crystal & symmetry & functional & result \\
\hline
KTaN2 & I-42d & DFT-PBEsol & static permittivity 12.0 \\
Al4AsS3 & I4/mmm & DFT-PBEsol & density of states within about 0.2 eV of the Fermi level 0.329 states/eV per atom \\